DFT results

We ran DFT-PBEsol on Hf2InN [P63/mmc] (temperature: 300) and found that its τ$_{4ph}$⁻¹/τ$_{tot}$⁻¹ of heat-carrying modes (300 K, BTE, PBEsol) is 14.2 % and its phonon mean free path at 50% cumulative lattice thermal conductivity at 300 K (BTE, PBEsol) is 41.6 nm.
We ran DFT-PBEsol on nickel germanate [Fd-3m, no. 227] (temperature: 300) and found that its τ$_{4ph}$⁻¹/τ$_{tot}$⁻¹ of heat-carrying modes (300 K, BTE, PBEsol) is 3.4 % and its phonon mean free path at 50% cumulative lattice thermal conductivity at 300 K (BTE, PBEsol) is 150.3 nm.